Calculated properties

crystal; symmetry; case; experimental value; theory; remark; result
Ge9SnSi2; Cm; +3% uniaxial strain along [010]; -; PET-OMat-S (machine-learned potential); -; "E_strained − E_unstrained 6.511 meV/atom; applied uniaxial stress (σ > 0 for tension) 2.885 GPa"
Li2Fe3TeO8; P63mc; -; -; PBE; -; net spin moment 0.9 μB/atom
ordered Sn0.25Ge0.75Se; -; nanosheet; -; PBE; doubtful; ionisation energy 4.4 eV
ordered YAlGe0.5Si0.5; Amm2; at 16 GPa; -; PBEsol; -; "longest Ge–neighbour distance in the first coordination sphere 2.903 angstrom; relative change in volume ΔV/V0 -12.39 %"
Na3As-type Na3P; -; on the lattice of Na3As; -; SevenNet-0 (machine-learned potential); -; lowest q = 0 optical phonon frequency ν_opt (minus sign if imaginary) 76.87 cm^-1
YTaO4; P-4m2; -; YTaO4 (phase not stated): optical gap 5.0 eV (luminescence excitation spectrum); mBJ; -; theoretical energy gap 3.9 eV
ordered CdS0.2Se0.4Te0.4; Imm2; -; -; PET-MAD-S 1.6 (machine-learned potential); -; E_form -0.5 eV atom⁻¹
Ni2Al; P-3m1; +1.5% uniaxial strain along [11-20]; -; LDA; -; "density of states N(E) averaged over approximately EF ± 0.2 eV 0.522 states/eV per atom; E_strained − E_unstrained 0.011 meV/atom; applied uniaxial stress (σ > 0 for tension) 0.064 GPa"
CsCl-type AuZn; -; at 4 GPa; -; r2SCAN; -; "density of states N(E) averaged over approximately EF ± 0.2 eV 0.221 states/eV per atom; average band velocity magnitude at EF 15.52 10⁵ m/s"
NiAs-type BaO; P63/mmc; -; -; PBEsol; doubtful; hole effective mass (harmonic mean over directions) 1.101 m₀
NbTi3O8; C2/m; +1.2% biaxial strain in the (001) plane; -; PET-OMat-S (machine-learned potential); -; "E_strained − E_unstrained 2.680 meV/atom; average in-plane normal stress (+ tensile, − compressive) 3.268 GPa"
Ag2ZnSnS4; I-42m; -1.5% biaxial strain in the (110) plane; -; PBEsol; -; relative change in the (110) interplanar spacing 1.591 %
Ruddlesden-Popper Sr2HfO4; I4/mmm; -; -; HSE06@PBE; -; theoretical energy gap 5.4 eV
ordered Sn0.2Si0.3Ge0.5; I-4m2; +2.4% biaxial strain in the (001) plane, other dimensions held; -; PBEsol; doubtful; E_strained − E_unstrained 12.12 meV/atom
SnS; -; nanosheet, +3.2% uniaxial strain along a shortest lattice vector; -; LDA; doubtful: the k-points may have missed a band edge, or a crossing of bands; ionisation energy 4.8 eV
La2Pd2Cd; P4/mbm; -; -; PBEsol; -; volume 24 Å³ per atom